Calculated properties

Crystal; Space group; System; Theory; Remark; Equilibrium activation enthalpy of vacancy-assisted diffusion, with its most stable site as the zero of energy [eV]
Re; P63/mmc; Mg in solid solution; PBEsol on r2SCAN geometries; the same calculation in r2SCAN missed its lab check on differences between solutes; 5.00
Au; Fm-3m; Na in solid solution; PBEsol on r2SCAN geometries; the same calculation in r2SCAN missed its lab check on differences between solutes; 1.27